Computed values

formula; symmetry; method; remark; enthalpy of mixing ΔH_mix from the P-3m1 end members RbKCd2As2 and CsKCd2As2 [meV per atom]
monoclinic CsRbK2Cd4As4; C2/m; optB86b-vdW; doubtful: it includes the strain energy of another functional's geometry; 2.674